[r²SCAN] Sc2Zn5Al [Amm2]: ħΩ_p = 4.6 eV, rms Fermi velocity = 0.55 ×10⁶ m/s, N_↑(EF) + N_↓(EF) = 0.43 per eV per atom, EPC constant λ = 0.40, transport EPC parameter = 0.41, λtr-weighted median phonon energy = 15 meV